First-principles data

Within DFT-r2SCAN, Y3CuGeS7 (P6_3, no. 173) is found to have an electronic permittivity by r2SCAN of 7.06.